First-principles data

crystal & symmetry & system & functional & remark & result \\
\hline
tetragonal MgY2CoC & No. 123 & - & r²SCAN & - & density of states within about 0.4 eV of the Fermi energy 0.553 states/eV per atom \\
tetragonal Sn2TiO4 & No. 135 & Mo-for-Sn substitution, on 1 of 8 sublattice sites & r²SCAN & doubtful & maximum local spin moment 1.571 μ_B \\